Calculated properties

a-In-Zn-O (cation ratio In:Zn = 1:3), Zn atom (with a share of the trapped electrons; neighbours O at 1.95 and 1.96 Å; nearest metal In at 2.72 Å; 1.53 Å from the defect) at an O vacancy with one H 3.5 Å away (charge -1; as H on metal; the missing O was bonded to 1 In and 3 Zn; the metals nearest to the vacant site are Zn at 1.5 Å, Zn at 2.0 Å, Zn at 2.1 Å, In at 2.1 Å and In at 3.5 Å) | r²SCAN (remark: such values missed their lab check; a learned potential made the glass; it may ionize in a larger cell; metals trap two of the electrons, and in HSE06 such forms are almost never as stable as charge +1) | ⁶⁷Zn NQCC (C_Q) 41.2 MHz | quadrupolar asymmetry 0.21